First-principles data

Formula, Space group, Case, Functional, Remark, Result
"H–N bond cleavage in adsorbed NH on Rh(111), leaving H* and N*", -, -, harmonic transition-state theory on rev-vdW-DF2, this method missed its lab check on barriers, "log10 of the forward rate constant in s⁻¹ (200 °C) 2.4; log10 of the forward rate constant in s⁻¹ (300 °C) 4.3; log10 of the forward rate constant in s⁻¹ (400 °C) 5.7; log10 of the backward rate constant in s⁻¹ (300 °C, per site at unit coverages) 3.9"
the gas-phase dissociative electron attachment e⁻ + Hf(NMe2)(OH)3 → Hf(NMe2)(OH)2 + OH⁻, -, -, PBE0-D3(BJ)//ωB97X-D3(BJ), not checked against measurements, thermochemical threshold energy at 0 K 3.87 eV
dissociative ionization of gaseous Ru(CO)3(PH3) by electron impact to give Ru(CO)2(PH3) + CO⁺ + 2 e⁻, -, -, r2SCAN-D4//ωB97X-D3(BJ), not checked against measurements, thermochemical threshold energy at 0 K 15.90 eV
the gas-phase dissociative ionization e⁻ + Hf(SH)4 → Hf(SH)3⁺ + SH + 2 e⁻, -, -, B2GP-PLYP-D3(BJ)//ωB97X-D3(BJ), not checked against measurements, thermochemical threshold energy at 0 K 11.11 eV
"vacancy-compensated Sr-doped Hf0.5Zr0.5O2 (monoclinic, P21/c) with 6.25% Sr on cation sites and 3.12% vacancies on O sites", -, "epitaxially strained to the (111) plane of the polar phase at +2% biaxial strain, in its own lowest-energy orientation, single Hf15Zr15Sr2O62 SQS", r2SCAN+rVV10, -, mean Bader charge of Sr 1.60 e; mean Bader charge of Hf 2.71 e; mean Bader charge of Zr 2.67 e; mean Bader charge of O -1.35 e
aqueous etch step in which HF cleaves the Si-O bond of SiF2-O in the ring cluster SiF2O(SiH2O)2 used to model strained SiO2, -, "3 additional explicit water molecules, 1 M etchant, associative mechanism", ωB97M-V/SMD//B3LYP-D4, this method missed its lab check, electronic energy of the reactant complex relative to the separated reactants -29.8 kJ/mol; electronic energy of the first transition state relative to the separated reactants (Si-F forms and 2 H transfers) -13.7 kJ/mol; electronic energy of the intermediate relative to the separated reactants (adduct) -35.4 kJ/mol; electronic energy of the second transition state relative to the separated reactants (Si-O breaks and H transfer) -17.9 kJ/mol; electronic energy of the product complex relative to the separated reactants -53.8 kJ/mol
"vacancy-compensated La-doped ZrO2 (monoclinic, P21/c) with 6.25% La on cation sites and 1.56% vacancies on O sites", -, "epitaxially strained to the (001) plane of the polar phase at -1% biaxial strain, in its own lowest-energy orientation, single Zr30La2O63 SQS", DFT-PBEsol, not checked against measurements, shortest edge of the pseudocubic cell 5.025 Å; middle edge of the pseudocubic cell 5.231 Å; longest edge of the pseudocubic cell 5.340 Å
gas-phase reaction ZrCp(NMe2)3 + HF → ZrCpF(NMe2)2 + HNMe2, -, -, CCSD(T)//PBE0-D3(BJ), not checked against measurements; the reactants first form a complex; the barrier from the reactants' complex may be much higher, "activation enthalpy at 298 K (one step, from separated reactants) -50.5 kJ/mol"
diamond-cubic Ge, Fd-3m, F on Ge's site, DFT-HSE06, -, "distance from the F atom to its nearest neighbour, Ge (charge +1) 1.82 Å; displacement of the F atom from the lattice site (charge +1) 0.82 Å; distance from the F atom to its nearest neighbour, Ge (charge 0) 1.84 Å; displacement of the F atom from the lattice site (charge 0) 1.12 Å; distance from the F atom to its nearest neighbour, Ge (charge -1) 2.03 Å; displacement of the F atom from the lattice site (charge -1) 1.36 Å"
ZrCl3 + CH3Cl abstraction channel of the gas-phase ZrCl4 + CH3 reaction, -, -, r2SCAN-D4//ωB97X-D3(BJ), the same calculation in ωB97M-V missed its lab check on transition metals' reaction enthalpies, reaction enthalpy at 298 K 146.5 kJ/mol
"NH2/H-terminated AlN(10-10), with one NH2 per surface Al and one H per surface N", -, "reaction N-AlMe(OiPr)* + H → N-Al(OiPr)* + CH4 (ligand's removal by a hydrogen atom; following N-H* + AlMe2(OiPr) → N-AlMe(OiPr)* + CH4; the grafted Al is bonded to one N and one NH2 of the surface), surface cell area 0.93 nm²", rev-vdW-DF2//r2SCAN+rVV10, not checked against measurements, "adsorption energy before reaction (negative if bound) -0.33 eV; reaction energy (from the separated reactants to the separated products) -1.40 eV; reaction energy (from the separated reactants to the adsorbed products, before desorption) -1.56 eV; desorption energy of the gaseous product 0.16 eV"
Ni + Ta system (two neutral atoms in free space), -, "lowest-energy state found, separate α and β spatial orbitals", scalar-relativistic LDA, unlike r2SCAN's, net number of unpaired spins (0.4 Å apart) 1; net number of unpaired spins (0.45 Å apart) 1; net number of unpaired spins (0.7 Å apart) 3
dissociative attachment process e + CH2ClCH2Cl → H⁻ + CH2ClCHCl in the gas phase, -, "parent molecule: 1,2-dichloroethane", PBE0-D3(BJ)//ωB97X-D3(BJ), not checked against measurements, thermochemical threshold energy at 0 K 3.35 eV
amorphous SiO2 with 4.1×10¹⁴ OH/cm², -, "reaction [C4H10O2Si]H* + HfCp(NMe2)3 → [C4H10O2Si]Hf(C5H5)(NMe2)2* + HNMe2 (HfCp(NMe2)3 = (cyclopentadienyl)tris(dimethylamido)hafnium) at a full inhibitor layer of butyltrihydroxysilane (bound by Si(nBu)(OH)3 + H* → SiC4H11O2* + H2O; 2.8 per nm²), 10 Pa gas pressure, 1.45 nm² cell", transition-state theory on rev-vdW-DF2//r2SCAN+rVV10, "not checked against measurements; from a constrained structure, not a true saddle; one patch of a glass that a learned potential made; the slab has a lower form; the true top may be higher; with estimated vibrations", "log10 of the net rate per site in s⁻¹, ignoring competing reactions (150 °C) -4.3; log10 of the net rate per site in s⁻¹, ignoring competing reactions (250 °C) -4.5; log10 of the net rate per site in s⁻¹, ignoring competing reactions (350 °C) -4.6"
gaseous SeH(SH), -, name: hydrido(sulfanyl)selenium, ωB97X-D3(BJ), -, Se-H distance (center to ligand) 1.468 Å; Se-S distance 2.183 Å; H-Se-S angle 97 degrees
gaseous AlClBr2⁻, -, "doublet, anion of: dibromochloroaluminium", ωB97X-D3(BJ), -, Hirshfeld charge on the Al atom 0.08 e; Hirshfeld charge on the Cl atom -0.36 e; Hirshfeld charge on each Br atom -0.36 e; Hirshfeld spin population on the Al atom 0.74; Hirshfeld spin population on the Cl atom 0.08; Hirshfeld spin population on each Br atom 0.09
a free-standing (110) film of 6 cation layers cut from tetragonal (P42/nmc) ZrO2, -, "indexed on a 3.6 × 3.6 × 5.2 Å cell, at -3% biaxial strain, bare", r2SCAN+rVV10, not checked against measurements; it may have no barrier to the lower form; only metastable; the k-mesh can miss a band edge, "electron affinity (from the bulk band edge, mean of both faces) 3.87 eV"
bare W(110) versus amorphous SiO2 with 4.1 OH per nm², -, "initial uptake of (cyclopentadienyl)trimethoxohafnium after the inhibitor acetylacetone (enol) (100 Pa; a full layer wherever it stays), precursor at 10 Pa", transition-state theory on rev-vdW-DF2//r2SCAN+rVV10 (no better than guessing on published processes), "this method missed its lab check on sticking probabilities; first steps on ideal surfaces, not a film's selectivity; one patch of a glass that a learned potential made; the slab has a lower form; this approach missed its lab check on selectivity; uptake on W(110) is rough", log10 of the uptake rate on W(110) over that on SiO2 (150 °C) -20.4; log10 of the uptake rate on W(110) over that on SiO2 (250 °C) -18.3; log10 of the uptake rate on W(110) over that on SiO2 (350 °C) -15.9
the gas-phase dissociation Cu(hfac) → Cu + hfac, -, hfac: hexafluoroacetylacetonato, r2SCAN-D4//ωB97X-D3(BJ), not checked against measurements, bond dissociation energy at 0 K 3.81 eV
zinc-blende-type AlN alloyed with B at a cation fraction of 4.17%, -, "no applied stress, one SQS realization with cell contents Al46B2N48", DFT (LDA), not checked against measurements, lattice constant a 4.312 Å
WS2, -, "recoiling S atom, 2H polytype, bonded to 3 W, 150-atom cell at 0 K, at r2SCAN+rVV10's lattice, kicked about 3° off the line of one of its bonds, away from that neighbour, 98° from pointing at a bonded neighbour, 133° from the c axis, on a line that passes 0.3 Å from the S atom 4.8 Å ahead, one trajectory after a recoil of 9.95 eV", r2SCAN molecular dynamics, -, distance of the struck atom from its site (at 40.23 fs) 2.19 Å; distance of the struck atom from its site (at 60.65 fs) 2.72 Å; distance of the struck atom from its site (at 87.19 fs) 3.02 Å; distance of the struck atom from its site (at 134.95 fs) 3.62 Å; distance of the struck atom from its site (at 198.59 fs) 4.67 Å; distance of the struck atom from its site (at 294.13 fs) 4.54 Å
transformation of surface-bound Ta(CH3O)2(NH3) into surface-bound Ta(CH3OH)(CH3O)(NH2) on the nitrogen-terminated (10-11) face of epsilon-TaN, -, -, optB88-vdW//rev-vdW-DF2, the same calculation in rev-vdW-DF2 missed its lab check, activation barrier from the adsorbed reactant 1.26 eV
extra H atom at the dangling bond of a C atom bound to three Si atoms near the interface in model 3 of SiO2 on the (0001) and (000-1) faces of 4H-SiC, -, "0.9 Å from the SiO2/4H-SiC(000-1) C-face interface (interface 2), on the 4H-SiC side", DFT-r2SCAN, one site in one model; a lower structure may be missing; the same calculation in HSE06 missed its lab check, binding energy (positive if bound) relative to interstitial H 5.0 Å into the 4H-SiC (Fermi level at the VBM of 4H-SiC) 2.87 eV; binding energy (positive if bound) relative to interstitial H 5.0 Å into the 4H-SiC (Fermi level at mid-gap of 4H-SiC) 4.17 eV; binding energy (positive if bound) relative to interstitial H 5.0 Å into the 4H-SiC (Fermi level at the CBM of 4H-SiC) 1.96 eV
the aqueous oxidation of the Ge-Si bond of GeF3-SiH3 (a cluster model of SiGe) by HO2⁻, -, "3 further explicit waters, etchant at 1 mol/L, multistep oxidation", ωB97M-V/SMD//B3LYP-D4, this method missed its lab check; ωB97M-V's barriers for Ge and SiGe are far above those from measured etch rates, gas-phase electronic part of the Gibbs energy barrier at 25 °C 124.2 kJ/mol; continuum solvation part of the Gibbs energy barrier at 25 °C -40.7 kJ/mol; zero-point part of the Gibbs energy barrier at 25 °C -7.8 kJ/mol; thermal enthalpy part of the Gibbs energy barrier at 25 °C 0.2 kJ/mol; entropic (-TΔS) part of the Gibbs energy barrier at 25 °C 2.2 kJ/mol